DFT results

Q: What does SevenNet-l3i5 (machine-learned potential) give for VWN2 (space group Pmm2) (+1.6% biaxial strain in the (001) plane)?
A: The E_strained − E_unstrained is 9.085 meV/atom and the half-trace of the in-plane stress tensor (compression negative) is 9.165 GPa.

Task: estimate the SevenNet-l3i5 (machine-learned potential) result for Hg₂SeS (space group P4̄m2) (biaxially strained by -1.2% in the (100) plane).
Answer: E_strained − E_unstrained 1.695 meV/atom and half-trace of the in-plane stress tensor (compression negative) -0.784 GPa